Calculated properties

With r²SCAN, we obtain for the BaTeS3 (011) surface [Pnma] a surface energy per unit area of 0.2 J/m2.
With r²SCAN, we obtain for the (02-21) surface of Mn2Fe5Al [R-3m] (remark: perhaps lowered by a distortion) a surface energy per unit area of 2.2 J/m2.
With GGA-PBEsol, we obtain for the SnZrCu2 (11-20) surface [P6_3/mmc] a surface energy per unit area of 1.5 J/m2.
With GGA-PBEsol, we obtain for the Al2PrSi2 (10-12) surface [P-3m1] a surface energy per unit area of 1.0 J/m2.
Calculations on the TaCa3O6 (21-31) surface [R-3] with r²SCAN yield a surface energy per unit area of 0.7 J/m2.
Calculations on the Ca7AuO16 (011) surface [P1] with GGA-PBEsol yield a surface energy per unit area of 0.6 J/m2.
Calculations on the (221) surface of Ta3Ge2 [P4/mbm] with GGA-PBEsol yield a surface energy per unit area of 1.9 J/m2.
Calculations on the WTiRbO5F (100) surface [Ima2] with r²SCAN (remark: perhaps lowered by a distortion) yield a surface energy per unit area of 0.7 J/m2.
With GGA-PBEsol, we obtain for the (010) surface of Mg2ZrIr3 [Cmmm] a surface energy per unit area of 2.1 J/m2.
Calculations on the ZnTe (10-12) surface [P6_422] with r²SCAN+rVV10 yield a surface energy per unit area of 0.4 J/m2. When ZnTe (F-43m) is measured, the surface energy is 0.56 J/m² ((110) face, fracture energy, fracture experiments).
With r²SCAN+rVV10, we obtain for the Ga2Co3Ge2 (114) surface [Immm] a surface energy per unit area of 1.5 J/m2.
Calculations on the CeSrN2 (10-14) surface [R-3m] with r²SCAN+rVV10 yield a surface energy per unit area of 0.9 J/m2.
Calculations on the Nb2Sr3O8 (01-15) surface [R-3m] with r²SCAN yield a surface energy per unit area of 0.7 J/m2.
With r²SCAN, we obtain for the Ta16AgLi15O48 (10-1) surface [P-1] (remark: perhaps lowered by a distortion) a surface energy per unit area of 0.9 J/m2.
With r²SCAN+rVV10, we obtain for the (100) surface of Y4O [C2/c] a surface energy per unit area of 1.0 J/m2.
Calculations on the (0001) surface of LuYO2F2 [R3m] with r²SCAN yield a surface energy per unit area of 0.5 J/m2.